DFT results

Calculations on Nb substituting for As (3-fold site) in α-As2Te3 (C2/m) (1 in 12) with MS0 (remark: doubtful: the moment doesn't fit the electron count, so bands are partly filled on this k-mesh) yield a net spin magnetization integrated over the cell of 1.233 μ_B and a largest atomic spin magnetic moment of 0.710 μ_B.
With DFT-PBEsol, we obtain for the (10-10) surface of YbAuIn (P-62m) (20.2 Å film) (remark: doubtful) a DOS within ~0.2 eV of EF of 1.854 states/eV per atom.
With WC, we obtain for the (010) surface of Rb2PdO2 (Cmc21) (16.8 Å film) (remark: doubtful: it includes the strain energy of another functional's geometry) a surface energy of 0.6 J m-2.
With PBEsol+SOC, we obtain for a (0001)-oriented surface of Pt2Cu (No. 194) (19.7 Å thick film) an electron work function of 5.8 eV.
Calculations on ordered Ge0.2Si0.8 (No. 141) with MS-B86bl yield a calculated energy band gap of 0.8 eV. When Ge0.2Si0.8 (alloy, amorphous) is measured, the optical gap is 1.62 eV (film, hydrogenated (a-Si1-xGex:H), glow discharge).
Calculations on a (001)-oriented surface of FrRb2TaTe4 (No. 121) (9.2 Å thick film) with HISS yield an ionization potential (IP) of 5.5 eV.
With rVV10, we obtain for a neutral Pd-on-Mo antisite defect (Pd_Mo) (next to 1 Mo and 11 Pd) in Mo3Pd13 (No. 38) (in the molybdenum-rich limit, using a cell of 32 atoms) (remark: doubtful: it includes the strain energy of another functional's geometry) a defect formation enthalpy ΔHf of 0.0 eV.
With PET-MAD-S 1.6 (machine-learned potential), we obtain for TaSn2 (No. 70) a formation energy of 0.0 eV per atom.
With DFT-PBEsol, we obtain for a neutral I-on-Br antisite defect (I_Br) in a sheet of AcFBrI (36-site supercell) (remark: doubtful) an electron affinity of 3.1 eV.
Calculations on a (100)-oriented surface of BaAgSb (No. 109) (7.1 Å thick film) with DFT-PBEsol yield a surface energy of 0.8 J m-2.
With DFT-PBEsol, we obtain for the neutral Ba self-interstitial (Ba_i) in BaPd2Cu3 (No. 191) (36-atom supercell, referenced to the pure elements) a defect formation enthalpy ΔHf of 1.7 eV.
With DFT-r2SCAN, we obtain for ZrAgZn2 (P4/mmm) an a-axis length of 3.110 Å and a c of 6.987 Å.